Calculated properties

formula & space group & system & functional & CBM depth below vacuum [eV] \\
\hline
Hf3PtSe8 & C2/m & two-dimensional crystal, 2-layer-thick film & r2SCAN+D3(BJ)-ATM & 4.9 \\
Sr2SnS3 (110) surface & C2/c & 10.8 Å thick film & r²SCAN & 1.7 \\